DFT results

gas-phase reaction SiCl(CH3)3 → SiCl(CH2)(CH3)2 + H by a collision-limit estimate on r2SCAN-D4//PBE0-D3(BJ) with Lindemann falloff (remark: not checked against measurements) => log10 of the upper-bound first-order rate constant (s⁻¹) at 300 °C under 100 Pa of N<sub>2</sub> -19.5
gas-phase reaction Hacac → CH3C(O)CHC(CH2)OH + H, Hacac: acetylacetone (enol) by a collision-limit estimate on r2SCAN-D4//PBE0-D3(BJ) with Lindemann falloff (remark: not checked against measurements) => log10 of the upper-bound first-order rate constant (s⁻¹) at 300 °C under 100 Pa of N<sub>2</sub> -16.6
gas-phase reaction PtCl2 → PtCl + Cl by a collision-limit estimate on ωB97M-V//PBE0-D3(BJ) with Lindemann falloff (remark: not checked against measurements; spin-orbit coupling is treated only roughly; the program warned about an electronic state) => log10 of the upper-bound first-order rate constant (s⁻¹) at 300 °C under 100 Pa of N<sub>2</sub> -18.5
gas-phase reaction IrH(CO)4 → IrH(CO)3 + CO by a collision-limit estimate on CCSD(T)//PBE0-D3(BJ) with Lindemann falloff (remark: not checked against measurements) => log10 of the upper-bound first-order rate constant (s⁻¹) at 300 °C under 100 Pa of N<sub>2</sub> 5.6
the gas-phase reaction NbOCl3 → NbCl3 + O by a collision-limit estimate on CCSD(T)//PBE0-D3(BJ) with Lindemann falloff (remark: not checked against measurements) => log10 of the upper-bound first-order rate constant (s⁻¹) at 300 °C under 100 Pa of N<sub>2</sub> -48.8
gas-phase reaction Al(CH3CH(CH2)CH3)2(CH2CHCH2) → Al(CH3CH(CH2)CH3)2 + CH2CHCH2 by a collision-limit estimate on ωB97M-V//PBE0-D3(BJ) with Lindemann falloff (remark: not checked against measurements) => log10 of the upper-bound first-order rate constant (s⁻¹) at 300 °C under 100 Pa of N<sub>2</sub> -7.7
gas-phase reaction NH2CH2CH2NH2 → 2 CH2NH2 by a collision-limit estimate on ωB97M-V//PBE0-D3(BJ) with Lindemann falloff (remark: not checked against measurements) => log10 of the upper-bound first-order rate constant (s⁻¹) at 300 °C under 100 Pa of N<sub>2</sub> -9.0
gas-phase reaction Al(N(CH3)2)3 → Al(CH3NCH2)(N(CH3)2)2 + H by a collision-limit estimate on PBE0-D3(BJ) with Lindemann falloff (remark: not checked against measurements) => log10 of the upper-bound first-order rate constant (s⁻¹) at 300 °C under 100 Pa of N<sub>2</sub> -15.0